First-principles data

wurtzite AlN with B on 12.5% of the cation sites and Y on 12.5% of the cation sites, stress-free, one quasi-random Al36B6Y6N48 cell by r²SCAN (remark: the same calculation in r2SCAN+rVV10 missed its lab check) → thickness-mode electromechanical coupling coefficient kt² 8.6 %
an extra Mo atom in amorphous HfSiO4, charge 0, mean over cells' lowest sites by r²SCAN (remark: not checked against measurements; a learned potential made the glass; charge or spin leaves the guest in some cells) → E$_{sol}$ vs. bulk Mo 3.68 eV, solution energy (atomic Mo reference) -1.94 eV
Ir (space group Fm$\bar{3}$m, no. 225), Hf_Ir at the (111) CTB by RPBE on r2SCAN geometries (remark: not checked against measurements; the reference site may not be converged) → segregation energy at the site closest to the fault plane (negative = bound) -0.094 eV, ΔE$_{seg}$ (most favorable site near the fault, negative = segregation favored) -0.159 eV
adsorbed CH$_3$C(N)N on Cu(111) by optB88-vdW//rev-vdW-DF2 (remark: the same calculation in rev-vdW-DF2 missed its lab check) → energy of formation from CH$_4$(g), NH$_3$(g) and H$_2$(g) 4.05 eV
F-43m SiGe containing 7.3×10²⁰ cm⁻³ of Sb_Ge defects (3.12% of Ge sites), ordered alloy, periodic array of neutral dopants, at the undoped r2SCAN lattice, no spin-orbit coupling by r²SCAN (remark: not checked against measurements) → relative band velocity at E$_F$ (doped/undoped, with the dopant-array band-folding correction) 1, band-unfolding weight on the Fermi surface 94 %, contribution of antimony orbitals to the band on the Fermi surface (FS) 5.2 %, contribution of the replaced host atom to the band at the Fermi surface before doping 1.6 %
reaction Mo(N(CH3)2)3* → Mo(N(CH3)2)2* + N(CH3)2* on Mo(111) by harmonic transition-state theory on r2SCAN+rVV10//rev-vdW-DF2 (remark: the same calculation in rev-vdW-DF2 missed its lab check on barriers) → 200 °C forward rate constant, log10(k/s⁻¹) 12.0, 300 °C forward rate constant, log10(k/s⁻¹) 12.1, 400 °C forward rate constant, log10(k/s⁻¹) 12.3, log10 of the reverse rate coefficient in s⁻¹ per surface site at 300 °C, for unit coverages of the reacting species 5.3
first intermediate in the aqueous cleavage of the Si-Si bond of Si(SiH3)(OH)F-SiH3 (a cluster model of silicon) by OH⁻, 3 further explicit waters, etchant at 1 mol/L, associative path; at this point: adduct by B3LYP-D4/C-PCM → silicon–silicon separation along the bond to the leaving group 2.361 angstrom
Si, N–vacancy pair, in the lowest form on its migration path by HSE06 (remark: the same calculation in r2SCAN missed its lab check) → relaxation volume ΔV$_{rel}$ of the 0 charge state -34.1 Å3
m-HfO$_2$ (110) slab in vacuum (P21/c, 6 cation layers), bare by one-shot HSE06 on r2SCAN+rVV10 orbitals and geometries (remark: this method missed its lab check; the k-mesh can miss a band edge) → mean bulk-based ionization potential (IP) of the top and bottom surfaces 6.91 eV
β-Si$_3$N$_4$(0001) with 6.0 OH and 6.0 NH per nm², after replacing 6.0 OH per nm² by F, reaction OH(surface) + HF(g) → F(surface) + H2O(g), 1.50 nm² cell by HSE06//r2SCAN+rVV10 (remark: not checked against measurements; the starting surface has a lower form) → mean energy of reaction for building up this coverage from zero -0.41 eV, mean energy change of the reaction on going from 4.0 nm⁻² to this coverage -0.39 eV
amorphous InGaZnO4, O atom (bonded to 1 In and 2 Zn; 3.45 Å from the defect) at an O vacancy (charge +2; the missing O was bonded to 1 In and 3 Zn; nearest metals Zn at 2.0 Å, Zn at 2.1 Å, In at 2.3 Å, Zn at 2.6 Å and In at 3.2 Å) by HSE06 on r2SCAN geometries (remark: such values missed their lab check; a learned potential made the glass) → ¹⁷O quadrupole coupling C_Q (eQV_zz/h) -0.95 MHz
gas-phase ligand exchange between SiH$_2$I$_2$ and Zn(C$_2$H$_5$)$_2$ to form SiHI$_2$CH$_2$CH$_3$ and ZnH(C$_2$H$_5$) by transition-state theory with Eckart tunneling on ωB97M-V//ωB97X-D3(BJ) (remark: not checked against measurements) → common logarithm of the high-pressure limiting rate coefficient in cm³ molecule⁻¹ s⁻¹ at 100 °C -31.8, common logarithm of the high-pressure limiting rate coefficient in cm³ molecule⁻¹ s⁻¹ at 200 °C -28.3, common logarithm of the high-pressure limiting rate coefficient in cm³ molecule⁻¹ s⁻¹ at 300 °C -26.0, common logarithm of the high-pressure limiting rate coefficient in cm³ molecule⁻¹ s⁻¹ at 400 °C -24.4
dissociative electron ionisation of an isolated InHCl molecule into InH⁺, atomic chlorine and 2 outgoing electrons by B2GP-PLYP-D3(BJ)//ωB97X-D3(BJ) (remark: not checked against measurements) → 0 K thermochemical threshold energy 10.60 eV
hydroxylated (0001) surface of α-Al$_2$O$_3$ with a bridging OH density of 15.3 nm⁻², F atom (bonded to Mo; accepting an H bond from O; one of 5 alike) of intact adsorbed MoF6, coverage 0.73 per nm² by HSE06 ΔSCF on r2SCAN+rVV10 geometries (remark: not checked against measurements; a bond of the surface opens; less sure, as electrons probably drifted into a level that the hole pulls down) → F 1s core-level shift (CLS) from the line of F bound to Mo in gas-phase MoF$_6$ -4.28 eV
N$_2$O adsorbed on low-cristobalite SiO$_2$(101) with a surface Si–CH$_3$ density of 4.9 nm⁻², coverage 0.61 per nm², reacted: CH3N2O (with CH3 from the surface, on Si) by r2SCAN+rVV10 (remark: not checked against measurements; other products may be lower) → ΔE$_{ads}$, reactive, from the gas phase (exothermic < 0) -0.54 eV
the gas-phase dissociation SiF4(PMe3)⁺ (in loosely held pieces) → SiF4⁺ + PMe3 by ωB97M-V//ωB97X-D3(BJ) (remark: not checked against measurements) → fragmentation energy at 0 K 7.45 eV
ion-pair production in the gas phase (e + GeF$_3$ → GeF$_2$⁺ + F⁻ + e) by B2GP-PLYP-D3(BJ)//ωB97X-D3(BJ) (remark: not checked against measurements) → 0 K thermochemical threshold energy 11.01 eV
a vacancy on an inner site of N in free-standing monolayer WSi2N4 by dielectric-dependent range-separated hybrid r2SCAN (remark: a charge is only barely stable; such values missed their lab check) → E(-2/-1) - E$_{VBM}$ 3.25 eV, E$_{CBM}$ - E(-2/-1) 0.01 eV, vacuum-aligned ε(-1/-2) -2.54 eV
gaseous F2, name: fluorine by ωB97M-V//ωB97X-D3(BJ) (remark: not checked against measurements; spin-contaminated) → vertical electron detachment energy of the strongly stretched anion 4.68 eV
SiN:H (amorphous, H content 20 at.%, model Si$_{44}$N$_{62}$H$_{26}$), reaction Si-N + HF → Si-F + H-N of one molecule with one Si-N bond, at one 1.76 Å bond picked as typical, with the attacked Si bonded to 4 N, and the leaving N to 1 H and 2 Si at angles of 103° and 121° to the bond by PBE0-D3(BJ) on r2SCAN+rVV10 geometries (remark: the same calculation in r2SCAN+rVV10 missed its lab check on reaction energies; the glass is a bond-switching model; the attacked bond doesn't fully break) → ΔE$_r$ with respect to the isolated gas molecule and the empty glass host (exothermic if < 0) 0.17 eV
TaCl$_5$ on the Si-terminated (10$\bar{1}$2) surface of TaSi$_2$ by detailed balance with unit sticking on optB88-vdW//rev-vdW-DF2 (remark: the same calculation in rev-vdW-DF2 missed its lab check on binding energies) → log10 of the desorption rate constant in s⁻¹ at 200 °C 1.6, log10 of the desorption rate constant in s⁻¹ at 300 °C 4.4, log10 of the desorption rate constant in s⁻¹ at 400 °C 6.4
CH$_2$C(CH$_2$)CHO* + O* → CH$_2$C(CH$_2$)CO* + OH* on Ru(0001) by r2SCAN+rVV10//rev-vdW-DF2 (remark: not checked against measurements) → Δ$_r$E for separately adsorbed species 0.56 eV
amorphous InGaZnO_x (In/Ga/Zn molar ratio 10/1/1), O atom (bonded to 3 In and 1 Zn; 3.43 Å from the defect) at an O vacancy (charge +2; the missing O was bonded to 2 In and 1 Ga; nearest metals In at 2.0 Å, In at 2.2 Å, Ga at 2.3 Å, In at 3.6 Å and Zn at 3.8 Å) by r²SCAN (remark: such values missed their lab check; a learned potential made the glass; includes a lasting rearrangement of the glass) → ¹⁷O quadrupole coupling C_Q (eQV_zz/h) 4.52 MHz, quadrupole asymmetry parameter η 0.35
hydroxylated rutile SnO2(110), with 4.7 terminal OH and 4.7 bridging OH per nm², Mo atom (in ClMoO2; bonded to 2 O and Cl, and to O of the surface) of the adsorbed product of the step O-H* + MoO2Cl2 → O-MoO2Cl* + HCl, coverage 0.78 per nm² by r2SCAN on r2SCAN+rVV10 geometries (remark: the product may have lower forms) → Bader atomic charge q(Mo) in the electronic ground state 2.58 e